Compound; Symmetry; Functional; Remark; ΔHf [eV/atom]
In₃Al₃As₅Sb; Cm; DFT-PBEsol; -; -0.26
Ag₂PbSiS₂Se₂; Fmm2; DFT-PBEsol; -; -0.37
Rb2NaZnF6; Fm-3m; DFT (LDA); doubtful: it includes the strain energy of another functional's geometry; -2.59
ScCoNiB₂; I4̄m2; SevenNet-0 (machine-learned potential); -; -0.62